We ran r²SCAN on ruthenium at the rhodium position (Ru_Rh) in half-Heusler ScRhTe (1 in every 8 substituted) and found that its substitution energy is 1.34 eV. We ran r2SCAN+rVV10 on copper at the platinum position (Cu_Pt) in a sheet of PtPdTe₃S (1 in every 4 substituted) and found that its substitution energy is 1.30 eV. We ran GGA-PBEsol on manganese at the cobalt position (Mn_Co) (next to 4 Co and 8 Ni) in tetragonal WCo₃Ni₄ (I4/mmm) (1 in every 12 substituted) and found that its substitution energy is -0.20 eV. When chlorine at the oxygen position (Cl_O) (site 2 of 2) in orthorhombic K₃YB₂O₆ (Pnnm) (1 in every 24 substituted) is calculated with GGA-PBEsol, the substitution energy is 4.61 eV.